Simulation summary

Compound, Space group, System, Method, Remark, Result
(101)-oriented alpha-cristobalite SiO2 with 4.9 Q3 Si-OH surface sites per nm², -, "band of the antisymmetric O-H stretch of hydrogen-bonded OH2 bonded to La (one mode per cell) at the reacting site before the step La-O-H* + HfCl4 → La-O-HfCl3* + HCl (earlier: LaCp3 binds at O-H and loses Cp as CpH, then H2O replaces the grafted group's Cp with OH, releasing CpH (twice)), A_cell = 1.6 nm²", r²SCAN+rVV10, "not checked against measurements; other bonds also changed, which the equation doesn't show", infrared intensity per cell for polarization perpendicular to the surface 4.8 km/mol
a shorted capacitor of polar (Pca21) HfO2 (001) between Mo(110) electrodes, -, "8 cation planes thick, bcc Mo strained to fit the film, abrupt single-domain model, polarization counted from cubic fluorite, with 1/2 N added for each outermost cation at its top interface, polarized toward the top interface", LDA on r²SCAN+rVV10 geometries, not checked against measurements; includes any change in the interface's reconstruction, "energy change on adding nitrogen to the stoichiometric interface from N2 at 0 K, no correction applied -2.50 eV per N added"
elementary step CF* -> C* + F* on the Pt(111) surface, -, -, non-spin-polarized r²SCAN+rVV10//rev-vdW-DF2 in VASP, the same calculation in rev-vdW-DF2 missed its lab check; these minima needn't be the lowest, forward energy barrier measured from the nearest reactant-side minimum along the reaction path 1.776 eV; reverse activation barrier from the local minimum immediately after the transition state 0.426 eV
orthorhombic nickel monosilicide, Pnma, "free-standing (100) nanofilm (thickness 1.28 nm), conduction along [010] at 300 K, partitioned by atomic-sphere projection weights, slab of 20 atomic layers cleaved to leave Si 0.87 Å above the underlying Ni plane on each face, ordered array of 5.4 H adatoms per nm² on the upper face", DFT (r2SCAN), -, "layer-resolved ballistic conductance fraction (layer 6 from the top, Ni plane) 6.7 %; layer-resolved ballistic conductance fraction (layer 7 from the top, Ni plane) 7.3 %; layer-resolved ballistic conductance fraction (layer 8 from the top, Si plane) 1.6 %; layer-resolved ballistic conductance fraction (layer 9 from the top, Si plane) 1.6 %; layer-resolved ballistic conductance fraction (layer 10 from the top, Ni plane) 6.8 %; layer-resolved ballistic conductance fraction (layer 11 from the top, Ni plane) 6.4 %"
baddeleyite (zirconium dioxide), -, "(Ga_{Zr} + Sc_{Zr}) complex, charge -1, spin 1/2, about C1 symmetry, nucleus: Sc with 7 O at 2.06 to 2.29 Å, part of the defect, 2.29 Å from the atom with the most spin", r²SCAN on HSE06 geometries, this charge is never the stable one, Voronoi spin population of the atom -0.010 electrons
the gas-phase protolysis WOF4 + PH3 → WO(PH2)F3 + HF, -, -, transition-state theory with Eckart tunneling on ωB97M-V//ωB97X-D3(BJ), this method missed its lab check on rates, log₁₀ of the rate coefficient in cm³ molecule⁻¹ s⁻¹ at 100 °C in the high-pressure limit -30.0; log₁₀ of the rate coefficient in cm³ molecule⁻¹ s⁻¹ at 200 °C in the high-pressure limit -26.5; log₁₀ of the rate coefficient in cm³ molecule⁻¹ s⁻¹ at 300 °C in the high-pressure limit -24.1; log₁₀ of the rate coefficient in cm³ molecule⁻¹ s⁻¹ at 400 °C in the high-pressure limit -22.4
HfZrO4, Pc, "F on O's site next to Si on Hf's site, polar orthorhombic phase, Hf and Zr in alternate (001) planes, charge +1, at a 3-fold site of O, C1 symmetry", HSE06 at r²SCAN's lattice, -, ⟨d(Si–O)⟩ over 3 O neighbors of the defect Si 1.626 Å; F–Hf bond length at the defect 2.071 Å
Ge_i in amorphous La2O3, -, "ground-state site in each structural model, averaged over models", PBEsol on r²SCAN geometries, not checked against measurements; a learned potential made the glass; this method may prefer other sites, (+4/+2) transition level above the valence band 1.35 eV
"Ti(OiPr)4 adsorbed on bare TiN(111), ending in Ti", -, "non-dissociative adsorption, θ = 0.68 nm⁻²", r²SCAN+rVV10, "this method missed its lab check; may include a change of the slab's magnetic state; the slab's magnetism is unchecked; the slab's magnetism is probably much exaggerated; at best metastable, as a reacted form is lower in r2SCAN+rVV10", "energy of adsorption, negative when adsorption is favorable -4.20 eV"
defect complex of an oxygen vacancy and an added nitrogen atom near the a-SiO2/a-InGaZnO4 heterointerface, -, "a-InGaZnO4 side of interface 1, d = 0.8 Å", TASK, one site in one model; a metastable level in HSE06; the glass itself may hold the carrier; includes a wider rearrangement of the stack; an unsure charge correction; the same calculation in HSE06 missed its lab check, (+5/+4) charge transition level above the VBM of amorphous InGaZnO4 2.36 eV; (+4/+3) charge transition level above the VBM of amorphous InGaZnO4 0.75 eV
amorphous indium gallium zinc oxide with an atomic ratio of In:Ga:Zn = 2:1:3, -, "In atom (bonded to 6 O; 3.20 Å from the defect) at interstitial H (charge +1; as a hydroxyl; nearest metals In at 2.5 Å, In at 2.6 Å, Ga at 2.6 Å, Zn at 2.7 Å and In at 2.7 Å)", DFT (r2SCAN), "not checked against measurements; a learned potential made the glass; without the cell's charged background, about 0.2 eV higher per unit of positive charge; with the core hole its sign may differ", "In 1s binding energy shift without final-state effects, relative to the In average in the defect-free film -0.16 eV; ΔE_B(In 1s, initial state) with respect to the same site in the defect-free cell 0.09 eV"
non-crystalline Ga-Zn oxide of metal composition Ga:Zn = 1:2, -, "O atom (bonded to 2 Ga and 1 Zn; 2.83 Å from the defect) at an O vacancy holding one H (charge -1; as H on metal; the missing O was bonded to 1 Ga and 3 Zn; nearest metals Zn at 1.8 Å, Zn at 1.9 Å, Zn at 1.9 Å, Ga at 2.3 Å and Zn at 3.2 Å)", DFT (r2SCAN), "not checked against measurements; a learned potential made the glass; metals trap two of the electrons, and in HSE06 such forms are almost never as stable as charge +1; without the cell's charged background, about 0.2 eV higher per unit of positive charge; with the core hole its sign may differ", "O 1s binding energy shift without final-state effects, relative to the O average in the defect-free film -0.05 eV; ΔE_B(O 1s, initial state) with respect to the same site in the defect-free cell -0.15 eV"
TaB2, P6/mmm, "Ga migration by the vacancy mechanism, on Ta's site, paired with a vacancy of Ta", DFT (r2SCAN), not checked against measurements; the ideal crystal is unstable in this method, binding energy of the solute–vacancy pair (positive values mean binding) 0.46 eV
the reaction CH3CH(CH3)OH* → CH3CH(CH3)O* + H* on C54-TiSi2(131), -, -, non-spin-polarized r²SCAN+rVV10//rev-vdW-DF2 in VASP, the same calculation in rev-vdW-DF2 missed its lab check; these minima needn't be the lowest, forward energy barrier measured from the nearest reactant-side minimum along the reaction path 0.497 eV; reverse activation barrier from the local minimum immediately after the transition state 1.295 eV
gas-phase dissociation TiCl3(hmds)⁺ → TiCl3⁺ + hmds, -, hmds: bis(trimethylsilyl)amido, ωB97M-V//ωB97X-D3(BJ), not checked against measurements, ΔE of dissociation at 0 K 3.85 eV
chd adsorbed on Rh(111) precovered with 1.9 (Cp) per nm², -, "1.57 nm² cell, chd: 1,3-cyclohexadiene", rev-vdW-DF2, this method missed its lab check on clean surfaces; the clean surface's cell may differ in width, "change in adsorbate binding energy from the clean surface (positive = weakened, negative = strengthened) 0.25 eV"